r2SCAN+rVV10 run on O-precovered Ru(0001) (0.25 ML, hcp sites, 2×2), Cl atom (bonded to Si, and to Ru of the surface) of intact adsorbed SiMeCl3, coverage 0.99 per nm² (remark: at best metastable, as a reacted form is lower) finished: bond length d(Cl-Si) = 2.10 Å, Cl(adsorbate)-Ru(surface) bond distance = 2.60 Å, height h above the top non-H atom of the adsorbate-free slab = 1.4 Å
RPBE on r2SCAN geometries run on F-bearing amorphous SiO2, rearranged, one impact of a neutral 15 eV Ar atom, incident along the normal, aimed at a point 0.1 Å from the highest atom, which is F, on a line that passes 0.10 Å from F 0.8 Å above the top and 1.02 Å from Si 0.4 Å below the top, slab at 0 K, at the moment of the greatest force on the projectile (remark: not checked against measurements; one trajectory, not a mean; a learned potential made the glass) finished: E_pot − E_pot(slab at rest, projectile at ∞) = 6.67 eV
LAK on r2SCAN geometries run on gallium zinc oxide (amorphous, 1 Ga per 2 Zn), O atom (bonded to 1 Ga and 3 Zn; 3.06 Å from the defect) at an O vacancy with one H 2.4 Å away (charge -1; as H on metal; the missing O was bonded to 1 Ga and 3 Zn; the metals nearest to the vacant site are Zn at 1.6 Å, Ga at 1.8 Å, Zn at 2.0 Å, Zn at 2.5 Å and Zn at 3.5 Å) (remark: such values missed their lab check; a learned potential made the glass; metals trap two of the electrons, and in HSE06 such forms are almost never as stable as charge +1) finished: C_Q (e²qQ/h) of ¹⁷O = 3.05 MHz
transition-state theory on HSE06-D3(BJ)//r2SCAN+rVV10 run on InP (110) surface, otherwise clean, reaction Ga(C2H5)2* → GaC2H5* + H* + C2H4(g) (β-hydride elimination; the group's β H atom goes to a surface In atom that is bonded to its site) at two bonded surface atoms (In-H and P-Ga(C2H5)2), 1.47 nm² cell (remark: not checked against measurements; the products lie above the transition state) finished: log k (base 10, s⁻¹) relative to the beginning of the reaction pathway, T = 400 °C = 0.0, log k (base 10, s⁻¹) relative to the beginning of the reaction pathway, T = 550 °C = 2.4, log k (base 10, s⁻¹) relative to the beginning of the reaction pathway, T = 700 °C = 4.1
r2SCAN meta-GGA run on Si2CN4 in Aea2, Ba on the Si site finished: QTAIM charge of the Ba atom with the defect in the 0 charge state = 1.60 e, QTAIM charge of the Ba atom with the defect in the -1 charge state = 1.57 e, QTAIM charge of the Ba atom with the defect in the -2 charge state = 1.56 e
rev-vdW-DF2 run on clean Al(111), ordered monolayer of the alkyne C14H26 (R-C≡CH → RCC* + ½ H2, R = dodecyl), 3.63 molecules per nm², 1 per cell (remark: not checked against measurements; a thicker slab binds a little more weakly) finished: SAM formation energy per molecule vs the unfunctionalized surface and gas-phase precursor (negative if exothermic) = -1.47 eV, ΔE_rxn per unit area (vs uncoated surface + gas, negative if exothermic) = -5.3 eV/nm²
G0W0@ωB97X-D3(BJ)//ωB97X-D3(BJ) run on gaseous thd, name: the neutral radical of the 2,2,6,6-tetramethyl-3,5-heptanedionato ligand (remark: not checked against measurements) finished: negative of the energy of occupied level 31 relative to vacuum, counted from the highest, degenerate levels grouped = 32.0 eV
r2SCAN meta-GGA run on 2H-AlN, Al self-interstitial, net spin 1 μB at charge +2 and 0 μB at charge +1 (remark: one charge is never the lowest (negative U); such barriers missed their lab check, and real ones can be far lower) finished: classical activation energy for electron capture at charge +2, from the CC diagram = 0.23 eV, Marcus barrier for electron capture in charge state +2 = 0.08 eV, classical hole-capture energy barrier from the crossing of the configuration-coordinate curves, initial charge +1 = 1.19 eV, Marcus barrier for hole capture in charge state +1 = 0.66 eV